Calculated properties

Li2FeF5 (space group C2/c) by r²SCAN+U → effective mass of holes in the b direction 13 m0, effective mass of holes in the [101] direction 28 m0
Rb2(NH3)2C2 (space group C2/m) by r²SCAN → effective mass of holes in the b direction 5.2 m0
C16H17ClN2O3 (space group P-1) by r²SCAN+rVV10 → hole effective mass at 9° from the a axis 12 m0, hole effective mass at 9° from the normal to the ac plane 15 m0
C6H12O6 (space group P21) by r²SCAN+rVV10 → hole mass along an axis tilted 7° from [10−1] 3.7 m0, hole mass along an axis tilted 13° from [101] 4.7 m0
RuPS (space group P21/c) by r²SCAN → hole effective mass at 8° from the a axis 0.37 m0, effective mass of holes in the b direction 1.4 m0, hole eff. mass (8° from ab-plane normal) 4.2 m0
Cs2LaPuS4 (space group P2/m) by r²SCAN+rVV10 → effective mass of holes in the b direction 2.2 m0, hole effective mass at 2° from the a axis 6.3 m0, hole eff. mass (2° from ab-plane normal) 20 m0
LuCu2ScO2Se2 (space group P4mm) by r²SCAN → valence-band hole effective mass within the ab plane 0.58 m0, mh* (∥ c) 2.9 m0
Rb2InNpBr6 (space group P21/c) by r²SCAN+rVV10 → hole effective mass at 2° from the a axis 2.7 m0, effective mass of holes in the b direction 3.0 m0, hole eff. mass (2° from ab-plane normal) 8.8 m0
Sr2HfO4 (space group I41/acd) by r²SCAN → valence-band hole effective mass within the ab plane 7.4 m0, mh* (∥ c) 2.5 m0
Cs2NbSeBr5 (space group I4mm) by r²SCAN+rVV10 → valence-band hole effective mass within the ab plane 2.5 m0, mh* (∥ c) 0.96 m0
Cs2MgBe2Se4 (space group C2/m) by r²SCAN+rVV10 → effective mass of holes in the b direction 0.33 m0, hole band mass in a direction inclined at 8° to [001] 6.0 m0, effective hole mass along a direction tilted 8° from the normal to the b–c plane 23 m0
NaCe2N3 (space group Immm) by r²SCAN → hole effective mass along the a axis 0.98 m0, mh* (∥ c) 1.4 m0, effective mass of holes in the b direction 7.4 m0
CH2ClF (R-31) (space group P21) by r²SCAN+rVV10 → hole effective mass along the a axis 1.4 m0, effective mass of holes in the b direction 15 m0
Co2PdRhO6 (space group R3) by r²SCAN+U → valence-band hole effective mass within the ab plane 3.6 m0, mh* (∥ c) 1.4 m0
Ba3SiAs4 (space group Pnma) by r²SCAN+rVV10 → mh* (∥ c) 1.2 m0, effective mass of holes in the b direction 1.4 m0, hole effective mass along the a axis 3.0 m0
ScOsH5 (space group Cmcm) by r²SCAN → mh* (∥ c) 0.43 m0, hole effective mass along the a axis 9.8 m0, effective mass of holes in the b direction 38 m0